Computed values

Crystal  Theory  Shortest Ti–Si bond length between adsorbate and surface [angstrom]  Nearest-neighbor distance from adsorbate Ti to surface Ti [angstrom]  Shortest Cl–Ti bond length between adsorbate and surface [angstrom]  d_max(Ti-C) within the adsorbate [angstrom]  C–C bond length in the adsorbate [angstrom]  d_max(Ti-Cl) within the adsorbate [angstrom]
TiCpCl2 adsorbed on Si-terminated C54-TiSi2(111)  rev-vdW-DF2  2.62  3.39  2.73  2.38  1.42  2.33